With TPSS, we obtain for Hf2Fe2IrRhAl2 (space group P-4m2) (remark: doubtful: the gap is so narrow that the bands may be crossed or inverted) a calculated Eg of 0.08 eV.
Calculations on the (100) LiNaO4Se surface (space group I-4, No. 82) (13.2 Å thin film) with r2SCAN yield a calculated Eg of 4.56 eV.
Calculations on a thin (110)-oriented layer of CrGdO4 (~10 Å thick) with HSE06 (remark: doubtful) yield a calculated Eg of 0.38 eV.
Calculations on Pt4Rh (space group R-3m, No. 166) with r2SCAN+SOC yield a calculated Eg of 0.00 eV.